First-principles data

- amorphous phase of InGaZnO4 (270 K/ps quench), In atom (bonded to 5 O at 2.07 to 2.33 Å) (the higher in coupling of 2 such), sample 4, generated by quenching, no defect introduced: r2SCAN with semicore states (remark: such values missed their lab check, which had only other elements; a learned potential made the glass) nuclear quadrupole interaction constant C_Q(¹¹⁵In) 470 MHz